[r²SCAN] SnRh2Y6 (Immm): real permittivity ε′ at 633 nm = 1.5, imaginary dielectric function ε2(633 nm) = 19
[r²SCAN+rVV10] C3H9Br3P2 (P21/c): carbon 2p occupation number per atom = 3.6, barycentre of the filled part of the C 2p band referenced to the valence band edge Ev = -5.37 eV, hydrogen 1s occupation number per atom = 0.6, barycentre of the filled part of the H 1s band referenced to the valence band edge Ev = -5.50 eV, phosphorus 3p occupation number per atom = 2.7, bromine 4p occupation number per atom = 5.4
[HSE06] NpTl2Br2Cl4 (C2/m): calculated band-gap energy = 3.27 eV
[r²SCAN+rVV10] Rb3Sm3ZrSe8 (R-3m): volume = 32.2 Å³ per atom
[HSE06] KCa(NH2)3 (P21/c): calculated Eg^dir = 3.68 eV, calculated band-gap energy (incl. SOC) = 3.61 eV
[r²SCAN] CaTaVIr2 (I-4m2): principal EFG component Vzz at the Ca site = 1.42 ×10²¹ V/m², calcium electric field gradient (EFG) asymmetry parameter = 0.00, absolute value of eQV_zz/h at the calcium nucleus = 1.40 MHz, highest Ca NQR frequency = 0.299 MHz, principal EFG component Vzz at the Ta site = 25.3 ×10²¹ V/m², tantalum electric field gradient (EFG) asymmetry parameter = 0.00
[r²SCAN] ZnPt3Mg2 (P-3m1): Fermi-level DOS including spin-orbit effects = 0.54 per eV per atom, E_coh (SOC) = 4.13 eV per atom
[HSE06] Li4Ag3SrF12 (Im-3): calculated band-gap energy = 3.15 eV
[r²SCAN] IrZnCa2O6 (C2/m): electron band mass = 2.60 m_e
[r²SCAN+U] NpNaO3 (Cc): neptunium 6d occupation number per atom = 1.6, barycentre of the filled part of the Np 6d band referenced to the valence band edge Ev = -3.91 eV, neptunium 5f occupation number per atom = 3.6, barycentre of the filled part of the Np 5f band referenced to the valence band edge Ev = -1.57 eV, oxygen 2p occupation number per atom = 4.7, barycentre of the filled part of the O 2p band referenced to the valence band edge Ev = -2.95 eV
[r²SCAN] AgSiTeO6 (C2/c): E_f = -1.42 eV per atom
[r²SCAN] Sc2GeAs (Cmcm): E_f = -1.23 eV per atom
[r²SCAN] LiIO2F2 (Cmcm): nearest-neighbour I–O distance = 1.79 angstrom, nearest-neighbour Li–O distance = 1.97 angstrom, nearest-neighbour I–F distance = 2.03 angstrom
[r²SCAN+rVV10] NaH2ICl8 (C2/m): DOS effective mass md* of the conduction band = 2.5 m_e, conduction-band effective DOS at 300 K = 9.6e+19 cm⁻³, energy of the next conduction band above the lowest one = 0.14 eV, effective hole mass = 6.5 m_e, hole DOS effective mass = 11 m_e, effective density of states in the valence band at 300 K = 9.3e+20 cm⁻³
[r²SCAN] TaBiPb2O6 (R-3): nearest-neighbour Ta–O distance = 2.00 angstrom, nearest-neighbour Bi–O distance = 2.37 angstrom, nearest-neighbour Pb–O distance = 2.57 angstrom
[r²SCAN] NiSr8Ba2 (P-1): principal EFG component Vzz at the Ba site = 2.41 ×10²¹ V/m², barium electric field gradient (EFG) asymmetry parameter = 0.37, absolute value of eQV_zz/h at the barium nucleus = 13.7 MHz, highest Ba NQR frequency = 7.03 MHz, principal EFG component Vzz at the Ni site = -0.63 ×10²¹ V/m², nickel electric field gradient (EFG) asymmetry parameter = 0.31